Computed values

Formula, Symmetry, System, Functional, Remark, Result
ScAl, Pm-3m, "Bi diffusion by exchange with a vacancy, occupying the Al lattice site, associated with a missing Al atom", RPBE on r²SCAN geometries, "not checked against measurements; the whole cell distorts, so it may depend on the cell's size; an upper bound; activation energies built on it missed their lab check", migration barrier (in all three dimensions) 2.34 eV; top of the highest hop in which the guest moves (above the lowest guest-vacancy pair) 1.63 eV
tantalum carbide, Fm-3m, Os diffusing interstitially, PBEsol on r²SCAN geometries, not checked against measurements, migration barrier (in all three dimensions) 1.25 eV; solution energy at the highest saddle (against bulk Os) 11.59 eV
hydroxylated monoclinic HfO2(001) surface bearing 7.6 bridging OH per nm², -, "reaction O-H* + Zr(NMe2)4 → O-Zr(NMe2)3* + HNMe2 (first ligand exchange), 1.06 nm² surface cell", r²SCAN+rVV10, -, "calculated gap of the thin slab with its surface states (before the step) 4.80 eV; calculated gap of the thin slab with its surface states (after the step, with any gaseous product gone) 3.21 eV"
"Cl-decorated regular C-C bond near the interface of SiO2 on polar 4H-SiC faces, model 4", -, "in the 4H-SiC, 1.1 Å away from interface 1 with SiO2, Si face (0001)", HSE06, one site in one model; the passivant doesn't stay bonded at the defect; the defect moves or rebonds away from this site; its depth differs with its charge; this method missed its lab check, transition level above valence band of 4H-SiC (+1/-1) 1.32 eV
silicon carbodiimide nitride, Aea2, "Ru_Si, for atomic reservoirs at Δμ(Ru) = 0 eV and Δμ(Si) = -2.98 eV, zero being the pure element", r²SCAN with HSE06 band edges, the host itself is unstable; the chemical potentials are unsure; not checked against measurements, formation energy with Fermi level at valence band top (charge +2) 1.68 eV; formation energy with Fermi level at valence band top (charge +1) 1.86 eV; formation energy with Fermi level at valence band top (charge 0) 3.38 eV; formation energy with Fermi level at valence band top (charge -1) 6.31 eV; formation energy with Fermi level at valence band top (charge -2) 10.80 eV; formation energy with Fermi level in mid gap 3.38 eV
HfSiO4, I41/amd, "N on O's site next to N on O's site, charge -1, spin 1/2, about C1 symmetry, nucleus: O with 1 Si at 1.62 Å and 2 Hf at 2.18 to 2.23 Å, 2.85 Å from the atom with the most spin", DD-PBE0 on HSE06 geometries, "this charge is never the stable one; the sign means little, as η is near 1", quadrupole coupling eQVzz/h of ¹⁷O 2.69 MHz
atomic Al adsorbed on Al-terminated γ-TiAl(110) precovered with 17.5 Al per nm², -, 1.37 nm² surface supercell, rev-vdW-DF2, -, net Bader charge on the adsorbate -0.06 e; work function change on adsorption -0.08 eV; highest harmonic wavenumber of the adsorbate 205 cm-1
titanium monosilicide, Pnma, "Cd_Si, rich limits from the elemental reference phases or the onset of spontaneous vacancy formation, neglecting secondary compound phases", RPBE on r²SCAN geometries, not checked against measurements, "solution energy (Ti-rich, Cd from bulk Cd) 1.14 eV; solution energy (Si-rich, Cd from bulk Cd) 2.62 eV"